First-principles data

Crystal & Space group & System & Functional & Remark & Result \\
\hline
HfTi3CrC5 & R3m & Hf_Cr× defect, 40-atom host supercell, chemical potentials taken from the elemental phases & PET-OMat-S (machine-learned potential) & - & formation energy E_f -1.6 eV \\
MgGd3O & R-3m & Ca_Mg defect, 1/6 substitution & PBEsol & - & lattice parameter a 6.832 Å; cell parameter along the c axis 8.399 Å; mean dopant–neighbour distance over the 12 closest atoms 3.445 Å; change in average atomic volume 1.300 % \\
α′-Ag3In & - & Ge_Ag defect, 1/24 substitution & r2SCAN+D3(BJ) & doubtful & ΔE_sub 0.7 eV \\
NiCu2Al & I-4m2 & - & LDA & - & average volume per atom 11 Å^3/atom \\
BaV3O8 & P21/m & - & HSE06 & - & theoretical gap between the highest occupied and lowest unoccupied levels 2.799 eV; largest atomic spin magnetic moment 0.763 μ_B \\
ScSbTe & I4/mmm & (100) surface, 6.2-Å-thick slab & WC & - & vacuum work function 4.6 eV \\
MnFeAl4 & P4/mmm & (101) surface, 5.6-Å-thick slab & r2SCAN & - & theoretical band gap Eg 0.0 eV \\
Sc2AgGa & P4/mmm & - & r2SCAN+SOC & - & near-Fermi-level density of states (DOS, window half-width ≈ 0.2 eV) 0.606 states/eV per atom; ⟨vF⟩ 3.903 10⁵ m/s \\